First-principles data

ordered Mg₁.₅Zn₁.₅PdAu₂ in Imm2, #44 / AM05 (remark: doubtful: it includes the strain energy of another functional's geometry) / mixing enthalpy with respect to I4/mmm MgPd₂Zn and I4/mmm MgAu₂Zn: 5.584 meV/atom
CaLaPd5P2 in P4/mmm, Sr substituting for La, 1 in 4 / PBEsol / near-Fermi-level density of states (DOS, window half-width ≈ 0.4 eV): 0.278 states/eV per atom
Mg₃La₃Cu₃As₅P in P31m, #157 / r2SCAN / harmonic mean of the directional hole effective masses: 0.373 m_0 / mixing enthalpy with respect to P3m1 MgLaCuP₂ and P3m1 MgLaCuAs₂: 4.593 meV/atom
LaAuO in R3̄m, #166, (112̄0) surface plane, 10.1 Å thick layer / SCAN+rVV10 / ionization energy: 4.02 eV
YScGe2 in Pmc21, (010) surface, 16.7 Å film / BLYP / near-Fermi-level density of states (DOS, window half-width ≈ 0.2 eV): 0.676 states/eV per atom
ordered Zn₂.₅Cd₀.₅BeS₂Te₂ in Cm, #8 / HSE06 / cell volume per atom: 23.4 Å³ per atom
TaNbMoP₃ in Cm, #8, neutral vacancy on the molybdenum sublattice, 36-atom supercell, elemental reference states / r2SCAN / formation energy: 3.12 eV
ordered ZnS₀.₂Te₀.₈ in Imm2, #44 / Stillinger-Weber (force field) / cell volume per atom: 26.5 Å³ per atom
V₅Pd₇ in C2/m, #12, (100) surface plane, 4.1 Å thick layer / MEAM (force field) / E_surf: 2.28 J/m²
Ti₂GaN in P6₃/mmc, #194, substitutional chromium on the gallium site, sublattice concentration 1/8 / r2SCAN / near-Fermi-level density of states (DOS, window half-width ≈ 0.4 eV): 0.423 states/eV per atom / DOS spin polarization near EF: -3.36 % / M_tot per cell: 3.144 μB / maximum local spin moment: 3.546 μB
IrRh₂NiAl₄ in R3̄m, #166, neutral vacancy on the iridium sublattice, simulation box of 32 atoms / HSE06 / near-Fermi-level density of states (DOS, window half-width ≈ 0.4 eV): 0.312 states/eV per atom
Ti₃PN in Cmcm, #63, (110) surface plane, 12.1 Å thick layer / PBEsol / near-Fermi-level density of states (DOS, window half-width ≈ 0.2 eV): 0.673 states/eV per atom
LaScNiS3 in P21/m, (010) surface, 7.5 Å film / r2SCAN / ionization energy: 3.97 eV
Pb2Sn2S3Se in R-3m / PBEsol / bulk modulus B0: 59 GPa
MgAs₂P₂ in P2₁/c, #14 / PET-OMat-S (machine-learned potential) / cell volume per atom: 22.0 Å³ per atom
Sc₅Al₃ in I4/mmm, #139 / LDA (remark: doubtful: it includes the strain energy of another functional's geometry) / formation energy: -0.37 eV per atom
FePt₃Ni₄ in Immm, #71 / HSE06 / calculated bandgap energy: 0.00 eV
Mg₂Rh₂Si in P4/mbm, #127, (100) surface plane, 6.1 Å thick layer / LDA / calculated bandgap energy: 0.00 eV
inverse perovskite Ca₃SnO / HSE06 / calculated maximum gap around the Fermi energy: 0.437 eV / calculated E_LUMO − E_HOMO: 0.437 eV
Ir₃Ni in P6̄m2, #187 / HISS / near-Fermi-level density of states (DOS, window half-width ≈ 0.4 eV): 0.827 states/eV per atom
HfPt₂S₆ in R3̄, #148, free-standing 2D crystal, 1L nanosheet / HSE06+D3 / average nearest-neighbor distance: 2.404 angstrom / height difference Δz between the highest and lowest atoms: 2.759 angstrom / a: 6.020 angstrom
Ni₂CuBi₄ in P2₁/m, #11, substitutional gold on the copper site, sublattice concentration 1/4 / WC / near-Fermi-level density of states (DOS, window half-width ≈ 0.4 eV): 0.404 states/eV per atom
BiTeSe₄ in P1̄, #2, free-standing 2D crystal, 1L nanosheet / rVV10 / average nearest-neighbor distance: 2.862 angstrom / height difference Δz between the highest and lowest atoms: 3.506 angstrom / a: 4.002 angstrom / b-axis length: 6.934 angstrom
Sc₃Ru₂In₃ in P31m, #157, neutral ruthenium-on-scandium antisite, 24-atom supercell, elemental reference states / HSE06 (remark: doubtful: it includes the strain energy of another functional's geometry) / formation energy: 2.05 eV
TiAl3-type Pd₃In in I4/mmm, #139, substitutional gallium on the indium site, sublattice concentration 1/8 / r2SCAN / substitutional energy: 0.18 eV
ordered MgS₀.₂Se₀.₈ in Immm, #71 / r²SCAN+D3(BJ) (remark: doubtful: it includes the strain energy of another functional's geometry) / formation energy: -1.54 eV per atom
ordered CuGa₀.₇₅Al₀.₂₅Se₂ in P1, #1, substitutional arsenic on the selenium site (site 4 of 8), sublattice concentration 1/16 / HSE06 / calculated maximum gap around the Fermi energy: 1.263 eV / calculated E_LUMO − E_HOMO: 0.000 eV
Sn₃C₅ in P4̄3m, #215 / r2SCAN / cell volume per atom: 13.0 Å³ per atom
BaCuZn₂ in R3̄m, #166, (112̄0) surface plane, 8.5 Å thick layer / SOGGA (remark: doubtful: it includes the strain energy of another functional's geometry) / E_surf: 0.90 J/m²
Cu₄Al in P2₁/m, #11, (010) surface plane, 8.3 Å thick layer / r2SCAN / near-Fermi-level density of states (DOS, window half-width ≈ 0.2 eV): 0.339 states/eV per atom
VAlO3 in P21/m, (110) surface, 10.4 Å film / r²SCAN+D3(BJ)-ATM (remark: not the ground state) / ionization energy: 4.93 eV
InGaAl2Sb4 in Amm2, Ge substituting for Ga (site 2 of 2), 1 in 4 / LDA (remark: doubtful: it includes the strain energy of another functional's geometry) / substitutional energy: 1.02 eV